Simulation summary

N3 Sn1 Ti6 in Cmcm, orthorhombic, compare: mixture; PBEsol against the same mixture relaxed again; PBEsol energy relative to the mixture of competing phases: 35 meV atom⁻¹